* A15 Nb3Si in Pm-3n, interstitial O: r2SCAN meta-GGA binding energy of one added O atom 2.60 eV, volume that one added O atom takes up 12.3 Å³, change of the cell's net moment with one O atom added 0.00 μB
* MgCd3Te4 in P-43m, interstitial O: r2SCAN+rVV10 binding energy of one added O atom 0.88 eV, volume that one added O atom takes up 13.7 Å³, change of the cell's net moment with one O atom added 0.00 μB
* MgB7 in Imma, No. 74, O_i defect: DFT (PBEsol) binding energy of one added O atom 3.84 eV, volume that one added O atom takes up 8.2 Å³, change of the cell's net moment with one O atom added 0.00 μB
* Fe2Pd in Fd-3m, interstitial O: r2SCAN meta-GGA binding energy of one added O atom 0.16 eV, volume that one added O atom takes up 12.1 Å³, change of the cell's net moment with one O atom added 1.26 μB
* SnZrCu2 in P6_3/mmc, No. 194, O_i defect: r2SCAN meta-GGA binding energy of one added O atom 2.30 eV, volume that one added O atom takes up 13.2 Å³, change of the cell's net moment with one O atom added 0.00 μB
* δ′-NbN in P63/mmc, interstitial O: DFT (PBEsol) binding energy of one added O atom -1.13 eV, volume that one added O atom takes up 10.3 Å³, change of the cell's net moment with one O atom added 0.00 μB
* Ni2Pt3 in P-1, interstitial O: r2SCAN meta-GGA binding energy of one added O atom 0.19 eV, volume that one added O atom takes up 10.1 Å³, change of the cell's net moment with one O atom added 0.45 μB
* Zr10Si3Sb3 in P-62m, No. 189, O_i defect: revTPSS (remark: in a cell of 16 atoms) binding energy of one added O atom 5.56 eV, volume that one added O atom takes up -4.5 Å³